Simulation summary

HSE06-D3(BJ)//r2SCAN+rVV10 with a ωB97M-V cluster correction gives the etch step (*Si)2(*SiH)GeH + H(g) → (*Si)(*SiH)GeH2 + *Si• (H• breaking the Ge-Si back bond, from the Ge side; Ge in place of the reacting Si atom) on Si(100)-(2×1) passivated with one H per dimer atom (two per dimer) (1.18 nm² surface cell) (remark: not checked against measurements) an energy change from the separated reactants to the product of -0.79 eV.
ωB97M-V/SMD//B3LYP-D4 gives the aqueous oxidation of the Si-B bond of SiH2(OH)-BH3⁻ (a cluster model of boron-doped silicon) by H2O2 (oxidation in a single elementary step, 1 molar etchant, 3 more waters included explicitly) (remark: this method missed its lab check; probably too high, as this functional overestimates saddles with a long O-O bond) a Gibbs energy of the transition state relative to the separated reactants (Si-O forms, B-O forms, Si-B breaks, O-O breaks and H transfer, 25 °C) of 143.8 kJ/mol.
PBE0-D3(BJ)//ωB97X-D3(BJ) gives the gas-phase ion-pair formation e⁻ + Ge(OH)(dmap) → Ge(OH)⁻ + dmap⁺ (rearranged) + e⁻ (dmap: 1-dimethylamino-2-propoxo) (remark: not checked against measurements) a thermodynamic threshold (T = 0 K) of 8.54 eV.
B2GP-PLYP-D3(BJ)//ωB97X-D3(BJ) gives the gas-phase dissociative ionization e⁻ + HfCl4(thf) → HfCl4 + THF⁺ + 2 e⁻ (thf: tetrahydrofuran) (remark: not checked against measurements) a thermodynamic threshold (T = 0 K) of 10.39 eV.
ωB97M-V//ωB97X-D3(BJ) gives the metathesis reaction In(CH3)3 + SiH2Cl2 → In(CH3)2Cl + SiH2ClCH3 in the gas phase a transmission coefficient κ (Eckart tunneling, highest TS, 100 °C) of 1, a transmission coefficient κ (Eckart tunneling, highest TS, 200 °C) of 1, a transmission coefficient κ (Eckart tunneling, highest TS, 300 °C) of 1 and a transmission coefficient κ (Eckart tunneling, highest TS, 400 °C) of 1.
RPBE//rev-vdW-DF2 gives the reaction Rh(C2H4)2(acac)* → Rh(C2H4)(acac)* + C2H4* on Rh(111) (acac: acetylacetonate) (remark: this method puts whole depositions too far uphill) an energy change of the surface reaction, each species adsorbed on its own of -0.20 eV.
LDA on r2SCAN+rVV10 geometries predicts that a free-standing (110) film of 8 cation layers cut from polar orthorhombic (Pca21) HfO2 (polar axis c, with 1 × (3 O replaced by 2 N) on each face per 36 Å² cell) (remark: not checked against measurements) has an E_surf (mean of both faces, relative to the crystal and free NH3 and H2O at 0 K) of 3.89 J/m², an energy with respect to the bulk monoclinic (P21/c) phase and isolated NH3 and H2O molecules at 0 K of 1154.7 meV per cation, an energy of the uncleaved crystal above the bulk monoclinic phase (space group P21/c) of 48.6 meV per cation, an energy to replace 3 O of the bare film with 2 N, using NH3 and producing H2O (negative if favored) of 4.583 eV and a vacuum-level difference ΔE_vac between the two sides (absolute value) of 0.01 eV.
r²SCAN gives Mg impurity at the bcc-Mo Σ13(510)[001] STGB (replacing Mo at the most open boundary site, coverage of one solute atom per 0.76 nm²) (remark: this method missed its lab check) a segregation energy ΔE_seg from a bulk Mo substitutional site (negative if bound) of -0.81 eV.
ωB97M-V//ωB97X-D3(BJ) predicts that the gas-phase dissociation InMe2(OH)⁺ → InMe(OH) + CH3⁺ (remark: not checked against measurements) has a dissociation energy at 0 K of 3.74 eV.
r2SCAN+rVV10 predicts that a loss peak (mostly the O-H stretch of hydrogen-bonded OH bonded to Si) in the infrared difference spectrum (after less before, reacting groups only, field normal to the surface, 20 cm-1 line width) of the step O-Hf(C5H5)(NMe2)2* → O-HfH(C5H5)(NMe2)* + MeN=CH2 (earlier: HfCp(NMe2)3 binds at O-H and loses NMe2 as HNMe2) on (101) surface of α-cristobalite SiO2 with 4.9 Q³ silanols/nm² (cell area 1.6 nm²) (remark: such values missed their lab check in r2SCAN+rVV10; the product may have lower forms) has a harm. freq. of 2596 cm-1.
rev-vdW-DF2 predicts that P in place of one Si atom in the top plane of the Si-terminated PtSi(011) surface (axes b < a < c) has a vertical offset of P above the highest atoms of the clean substrate of 0.02 Å, an off-site displacement of P of 0.04 Å, a shortest P–Pt distance of 2.46 Å, a shortest P–Si distance of 2.75 Å, a Bader effective charge of P of 0.06 e and a maximum atomic displacement d_max in the host of 0.05 Å.
r²SCAN predicts that an ordered alloy with Zn on 1 of 8 Al sites in aluminum nitride in #186 (B4 parent lattice, cell formula Al7ZnN8, cell symmetry P3m1, total charge 0, tensile axis [0001], uniaxial stress conditions) (remark: on a k-mesh that may miss the band edges) has a calculated band gap at 12.5% tensile strain (highest occupied to lowest unoccupied level, zero if the solute adds carriers) of 0.00 eV, a calculated band gap at 15% tensile strain (highest occupied to lowest unoccupied level, zero if the solute adds carriers) of 0.00 eV, a calculated band gap at 15.6% tensile strain (highest occupied to lowest unoccupied level, zero if the solute adds carriers) of 0.00 eV and a calculated band gap at 15.9% tensile strain (highest occupied to lowest unoccupied level, zero if the solute adds carriers) of 0.00 eV.
ωB97M-V//ωB97X-D3(BJ) predicts that the reactant complex of the gas-phase oxidative addition Ru(dmbd)(CO)2 + CH3CH2I → Ru(C2H5)(dmbd)I(CO)2 (singlet; dmbd: 2,3-dimethylbutadiene) (remark: not checked against measurements) has a ΔH_298 with respect to the isolated reactants of -89.5 kJ/mol.
LAK on r2SCAN geometries gives an O atom (bonded to 1 In, 2 Ga and 1 Zn; 3.38 Å from the defect) at an O vacancy holding one H (charge -1; as H on metal; the missing O was bonded to 2 Ga and 1 Zn; nearest metals In at 2.0 Å, In at 2.1 Å, In at 2.4 Å, Ga at 2.8 Å and Ga at 3.5 Å) in amorphous InGaZnO4 (remark: such values missed their lab check; a learned potential made the glass; it may ionize in a larger cell; metals trap two of the electrons, and in HSE06 such forms are almost never as stable as charge +1) a ¹⁷O NMR quadrupolar coupling parameter C_Q of -1.95 MHz.
CCSD(T)//ωB97X-D3(BJ) gives I atom loss from gaseous LaCl2I to form LaCl2 (remark: not checked against measurements; includes a large, rough spin-orbit shift) a bond strength (BDE, 0 K) of 3.81 eV.
B3LYP-D4/C-PCM predicts that the first reaction intermediate formed when the HF2⁻ ion cleaves the Y-O bond of YF2(H2O)-OY(OH)2(H2O) (a model cluster for Y2O3) in aqueous solution (3 further explicit waters, etchant at 1 mol/L, a path on which the metal first binds the new group; at this point: with the bond whole and a new group other than water on the metal) has a length of the Y–O bond to the leaving group of 2.303 Å.
rev-vdW-DF2 predicts that SiF-covered Ni/Si-terminated NiSi(111) (surface cell area 1.16 nm²) (remark: not checked against measurements; at best metastable in rev-vdW-DF2; lies above a mixture of thinner and denser layers in rev-vdW-DF2) has an adlayer formation energy per adsorbate at 12.1 nm⁻², from HF(g), SiH4(g) and H2(g) of -1.23 eV.
rev-vdW-DF2 predicts that *CH3CH2CH2 → *CH3CH2CH + *H over Co(0001) has a d(C–H) at the transition state for the bond being cleaved of 1.61 Å, a magnitude of the TS imaginary frequency with the slab atoms held fixed of 791 cm-1, a net Bader charge of the adsorbate at the transition state of -0.41 e and a ZPE correction to the forward barrier of -0.12 eV.
scalar-relativistic Hartree-Fock gives the Ga + W system (two neutral atoms in free space) (lowest state found, referenced to the free atoms) (remark: not checked against measurements; lacks spin-orbit coupling, which matters here) an interaction energy at a separation of 1 Å of 174.9 eV, an interaction energy at a separation of 1.1 Å of 112.2 eV, an interaction energy at a separation of 1.2 Å of 73.05 eV, an interaction energy at a separation of 1.3 Å of 48.35 eV, an interaction energy at a separation of 1.4 Å of 32.56 eV and an interaction energy at a separation of 1.5 Å of 22.30 eV.
HSE06-D3(BJ)//r2SCAN+rVV10 gives bis(acetylacetonato)dioxomolybdenum adsorbed on amorphous Si3N4 with surface densities of 4.3 NH2 and 4.3 NH per nm² (2.33 nm² supercell) (remark: not checked against measurements; one patch of a glass that a learned potential made; the slab has a lower form) a ΔE_ads for the molecularly adsorbed state (negative = stable) of -1.36 eV.
rev-vdW-DF2//r2SCAN+rVV10 predicts that the reaction Ru(tmm)(CO)3 → Ru(tmm)(CO)2* + CO (Ru(tmm)(CO)3 = tricarbonyl(trimethylenemethane)ruthenium) on OH-terminated disordered RuO2 layer on Ru(0001) at 3.8 OH/nm², modelling native ruthenium oxide (1.57 nm² supercell) (remark: r2SCAN+rVV10 missed its lab check on barriers; includes a change of the surface's moments; its electronic state is in doubt; one patch of a glass that a learned potential made; other bonds change too; the adsorbed molecule has a nearly broken bond) has an activation energy from the adsorbed state of 1.18 eV.
r2SCAN+rVV10 gives the reaction [C4H10O3Si]H* + HfCl4 → [C4H10O3Si]HfCl3* + HCl at a full inhibitor layer of butyltrihydroxysilane (bound by Si(nBu)(OH)3 → SiC4H11O3* + ½ H2; 5.4 per nm²), less one molecule per cell, on bare W(110) (1.48 nm² cell) (remark: not checked against measurements; the reference layer relaxed to a lower form; the separated products may be too high) a ΔE_rxn (separated reactants → separated products) of 0.34 eV.
r2SCAN on HSE06 geometries predicts that P(Ga) in gallium arsenide (charge +1, spin 1/2, about C3v symmetry, nucleus: As with 1 P at 2.42 Å and 3 Ga at 2.50 Å, 3.96 Å from the atom with the most spin) (remark: rough, as it's sensitive to the k-mesh; the isotropic part lacks core polarization; in a test radical the isotropic part was over 25% off the all-electron value) has a ⁷⁵As isotropic hyperfine coupling constant a_iso of 54.3 MHz and an axial hyperfine interaction parameter b for ⁷⁵As (where A∥ = a + 2b) of 26.3 MHz.
RPBE on rescaled r2SCAN geometries predicts that a free-standing 0.65 nm diameter [100] nanowire of Nb in Im-3m (6 atoms per repeat) (remark: this method missed its lab check on elements' work functions) has a work function Φ of 3.38 eV.